According to ωB97X-D3(BJ), gaseous GaBr3(C2H4) (name: tribromo(ethylene)gallium) has a Ga-Br distance (center to ligand) of 2.280 Å, a Ga-C distance (center to ligand) of 2.586 Å, a smallest Br-Ga-Br angle of 117 degrees, a largest Br-Ga-Br angle of 118 degrees, a smallest Br-Ga-C2H4 angle of 96 degrees and a largest Br-Ga-C2H4 angle of 102 degrees.